Computed values

tetragonal TiAl8 (I4/mmm), (100)-oriented surface, 8.6 Å film / DFT (LDA) / work function: 4.04 eV
triclinic BiTeSe4 (P-1), two-dimensional crystal, 1 layer / r²SCAN+D3(BJ) / formation energy per atom: 0.01 eV/atom
tetragonal RhPt2CuAl8 (P422), Zn_{Al}, 1 in 16 / MACE-MPA-0 (machine-learned potential) / substitution energy E_sub: 0.53 eV
LiYbCu2P2 (P-3m1), (10-10) surface, 10.2 Å film / DFT (r2SCAN) / surface energy: 1.61 J m⁻²
Y2ZrIr3 (P63/mmc), (10-10) surface, 9.8 Å film / hybrid DFT (HSE06) / calculated VBM–CBM gap: 0.00 eV
rhombohedral Co2AgAl4 (R3m), (11-20)-oriented surface, 7.0 Å film / EAM (force field) / surface energy: 1.25 J m⁻²
CuGe2As3 (Imm2) / PET-OMAD-S (machine-learned potential) / mean atomic volume: 21.8 Å3/atom
monoclinic BaTiO3 (C2/c) / hybrid DFT (HSE06) / calculated VBM–CBM gap: 5.90 eV [observed: BaTiO3 (perovskite): band gap = 3.2 eV (approximate, undoped)]